formula & symmetry & functional & result \\
\hline
orthorhombic YIrSe3 & Pnma, No. 62 & r²SCAN & density 8.18 g/cm3; energy relative to competing phases 73 meV/atom; cohesive energy of the solid 4.98 eV/atom \\
monoclinic MnSbS2Br & C2/m, No. 12 & r2SCAN+U+rVV10 & density 4.60 g/cm3; energy relative to competing phases -34 meV/atom \\
YRhO3 & R-3 & r²SCAN & density 6.38 g/cm3; cohesive energy of the solid 5.89 eV/atom \\
tetragonal AgCd2GaO4 & I-42m, No. 121 & r²SCAN & density 6.53 g/cm3; energy relative to competing phases 81 meV/atom; cohesive energy of the solid 3.64 eV/atom \\
ReAlGe & P4/nmm & r²SCAN & density 11.05 g/cm3; energy relative to competing phases 33 meV/atom; cohesive energy of the solid 5.18 eV/atom \\
monoclinic ordered Mg0.8Zn0.2S & P2_1, No. 4 & r²SCAN & density 2.44 g/cm3; energy relative to competing phases 23 meV/atom; cohesive energy of the solid 3.81 eV/atom \\
trigonal GeSi8C9 & P3m1, No. 156 & r2SCAN+rVV10 & density 3.57 g/cm3; energy relative to competing phases 45 meV/atom; cohesive energy of the solid 6.46 eV/atom \\
monoclinic MgVSi2O6 & C2/c, No. 15 & r2SCAN+U & density 3.65 g/cm3 \\